1. monoclinic monocalcium aluminate in No. 11, vanadium-for-Ca substitution, site fraction 1/4: hybrid DFT (HSE06) computed widest gap near the Fermi level 4.182 eV, computed gap between filled and empty levels 4.182 eV, net spin moment of the cell 3 μB, largest spin moment on one atom 2.468 μB
2. orthorhombic W2VReS8 in No. 44, neutral H in an interstitial position (H_i), 24-atom supercell: hybrid DFT (HSE06) computed widest gap near the Fermi level 0.670 eV, computed gap between filled and empty levels 0.000 eV
3. tetragonal Cs2SeF2Cl4 in No. 139, Bi-for-Se substitution (Bi_Se), site fraction 1/4: DD-PBE0 computed widest gap near the Fermi level 2.432 eV, computed gap between filled and empty levels 2.289 eV, net spin moment of the cell 1 μB, largest spin moment on one atom 0.168 μB
4. monoclinic LaBrI2 in No. 11, neutral vacancy on the La sublattice (V_La), 32-atom supercell: hybrid DFT (HSE06) computed widest gap near the Fermi level 2.579 eV, computed gap between filled and empty levels 0.056 eV, net spin moment of the cell 3 μB, largest spin moment on one atom 0.452 μB
5. orthorhombic GaAl2As2Sb in No. 44, neutral Al-on-Sb antisite (Al_Sb), 30-atom supercell: DFT (PBEsol) computed widest gap near the Fermi level 0.489 eV, computed gap between filled and empty levels 0.000 eV
6. rhombohedral SrB2MnO6 in No. 148, neutral vacancy on the Sr sublattice (V_Sr), 40-atom supercell: hybrid DFT (HSE06) computed widest gap near the Fermi level 2.683 eV, computed gap between filled and empty levels 0.219 eV, net spin moment of the cell 10 μB, largest spin moment on one atom 3.065 μB
7. orthorhombic ScInN2 in No. 47, neutral vacancy on the N sublattice (V_N) (next to 6 In), 24-atom supercell: hybrid DFT (HSE06) computed widest gap near the Fermi level 0.733 eV, computed gap between filled and empty levels 0.000 eV
8. Mo4S5Te3 in Pm, Se substituting for Te (site 1 of 3), 1 in 6: r2SCAN+D3(BJ) computed widest gap near the Fermi level 0.742 eV, computed gap between filled and empty levels 0.742 eV